DFT results

1. As-terminated GaAs(001) capped with Al2O3, As atom (bonded to 2 Ga at 2.52 to 2.57 Å and 1 As at 2.53 Å; 0.0 Å from the defect's centre; 0.7 Å into the GaAs from the interface) at an As dangling bond (backed by two Ga and one As) (charge -1; 0.7 Å into the GaAs from the interface) in a stack: PBEsol ΔSCF on HSE06 geometries (remark: atoms' shifts narrowly missed their lab check; one small model of the interface) As 3d chemical shift relative to the same atom in the absence of the defect -0.87 eV, initial-state contribution to the As 3d core-level shift relative to the same atom without the defect -0.69 eV, final-state contribution to the As 3d core-level shift relative to the same atom without the defect -0.18 eV
2. α-AlF3 [R-3c], Br on F's site, with the pure elements as reservoirs: rev-vdW-DF2 with HSE06 band edges (remark: not checked against measurements) formation energy (E_F = E_g/2) 5.66 eV, lowest-formation-energy charge state at midgap 0.00 e
3. amorphous Ga-Zn-O with Ga:Zn = 2:1, Ga atom (bonded to 4 O at 1.81 to 1.95 Å), defect-free, quenched sample 6: LAK on r²SCAN geometries (remark: such values missed their lab check; a learned potential made the glass) C_Q(⁷¹Ga) 22.9 MHz
4. GaP [F-43m], in shear on (111) along [11-2], other stresses relaxed: RPBE true shear stress τ at γ = 21% 6.04 GPa, true shear stress τ at γ = 24.5% 6.54 GPa, true shear stress τ at γ = 28% 6.87 GPa, true shear stress τ at γ = 31.5% 7.03 GPa, true shear stress τ at γ = 35% 7.10 GPa, true shear stress τ at γ = 38.5% 7.06 GPa